First-principles data

Crystal & Space group & Functional & CIE 1976 lightness & CIELAB a* & b* value & CIELAB chroma C* \\
\hline
NiRh$_4$ZnGa$_2$ & P4/mmm, No. 123 & DFT-r2SCAN & 80 & 0.00 & 3 & 3 \\
PaIrPd$_2$ & P4/mmm, No. 123 & DFT-r2SCAN & 77 & 0.00 & 3 & 3 \\
Mg$_3$Pt$_{12}$Sb & P4/mmm, No. 123 & DFT-r2SCAN & 83 & 1 & 3 & 3 \\
Hf2Pd9Zn & P4/mmm & DFT-r2SCAN & 81 & -1 & -3 & 3 \\
Mg3Ga2 & Immm & DFT-r2SCAN & 90 & -4 & -3 & 5 \\
ZrNb$_2$Ru$_3$ & Cmmm, No. 65 & DFT-r2SCAN & 79 & -1 & -3 & 3 \\
LaZn$_2$Sb$_2$ & Cmcm, No. 63 & DFT-r2SCAN & 80 & 1 & 0.00 & 1 \\
Zr3RuAl3Si2 & P-62m & DFT-r2SCAN & 75 & 3 & -3 & 4 \\
AuIn$_2$Ga & R3m, No. 160 & DFT-r2SCAN & 90 & 2 & 3 & 3 \\
Ba$_2$Pd$_3$P & Pmm2, No. 25 & DFT-r2SCAN & 73 & -2 & 3 & 3 \\
EuIn2 & P63/mmc & DFT-r2SCAN & 84 & -1 & 6 & 6 \\
C15 PuNi$_2$ & - & DFT-r2SCAN & 80 & 4 & 1 & 4 \\
Ba$_3$Ag$_3$Ga$_8$ & Immm, No. 71 & DFT-r2SCAN & 80 & 0.00 & -4 & 4 \\
Ag$_8$Zn$_3$Ga$_2$ & C2/m, No. 12 & DFT-r2SCAN & 88 & -1 & 3 & 3 \\
LaAgAl$_4$Ge$_2$ & R$\bar{3}$m, No. 166 & DFT-r2SCAN & 78 & -3 & 2 & 3 \\
Au$_8$Zn$_3$ & C2/m, No. 12 & DFT-r2SCAN & 89 & 2 & 16 & 16 \\
CaPt$_8$P$_2$ & C2/m, No. 12 & DFT-r2SCAN & 79 & 1 & 3 & 3 \\
Ca2Ag2In & C2/c & DFT-r2SCAN & 87 & -1 & 2 & 2 \\
TaNbGe$_2$As$_2$ & P4mm, No. 99 & DFT-r2SCAN & 75 & 0.00 & -2 & 2 \\
ScZrAu$_2$ & P4/mmm, No. 123 & DFT-r2SCAN & 72 & 4 & 16 & 17 \\
Y$_3$Mg$_8$ & R$\bar{3}$m, No. 166 & DFT-r2SCAN & 81 & 0.00 & 2 & 2 \\
orthorhombic RbSrSnSe₃ & Cmcm, no. 63 & r2SCAN+rVV10 & 45 & 1 & -5 & 5 \\
AgSnSe$_2$ & R$\bar{3}$m, No. 166 & DFT-r2SCAN & 73 & 3 & 12 & 13 \\
LaNi2Ag3 & P6/mmm & DFT-r2SCAN & 81 & 3 & 2 & 4 \\